At the rev-vdW-DF2 level, HI* → H* + I* on Si-terminated tetragonal MoSi2(112) with 6.5 I/nm² precoverage (surface cell area 1.24 nm²) (remark: the layer has a lower arrangement that the search missed; the surface itself rearranges) shows an iodine-hydrogen distance in the activated complex (bond being broken) of 1.91 Å, a rigid-slab imaginary frequency at the first-order saddle point, given as a positive number of 540 cm-1, a net atomic Bader charges summed over the adsorbate in the transition state of -0.28 e and a ZPE(TS) − ZPE(reactant state) of -0.08 eV.
At the rev-vdW-DF2 level, adsorbed HI splitting into H* and I* on the Ni/Si-terminated NiSi (111) facet precovered with 6.0 I per nm² (surface cell area 1.16 nm²) shows an iodine-hydrogen distance in the activated complex (bond being broken) of 2.11 Å, a rigid-slab imaginary frequency at the first-order saddle point, given as a positive number of 423 cm-1, a net atomic Bader charges summed over the adsorbate in the transition state of -0.40 e and a ZPE(TS) − ZPE(reactant state) of -0.04 eV.